First-principles data

compound & space group & method & remark & CBM effective mass [m_e] \\
\hline
Rb₂LaBiTe₄ (rubidium lanthanum bismuth telluride) & P2/m & DFT-r2SCAN & doubtful & 0.29 \\
Ba₄FeCoO₆ (barium iron cobalt oxide) & C2/m & r2SCAN+rVV10 & doubtful & 0.37 \\
ZnBe₄Se₂Te₃ & I4̄m2 & DFT-r2SCAN & - & 0.31 \\
K₂RhO₂F & P3̄m1 & DFT (LDA) & - & 3.52 \\